crystal  system  theory  remark  initial-state O 1s binding-energy shift (relative to its element's mean in the defect-free film) [eV]  initial-state O 1s binding-energy shift (relative to the same atom without the defect) [eV]
InGaZnO4 (amorphous, low density, 5.53 g/cm³)  O atom (bonded to 1 In and 3 Zn; 3.07 Å from the defect) at an O vacancy holding two H (charge 0; as two H on metals; the missing O was bonded to 2 In and 1 Zn; nearest metals In at 2.0 Å, Zn at 2.1 Å, In at 2.1 Å, Zn at 3.6 Å and Zn at 3.6 Å)  DFT-r2SCAN  not checked against measurements; a learned potential made the glass; with the core hole its sign may differ  0.24  0.13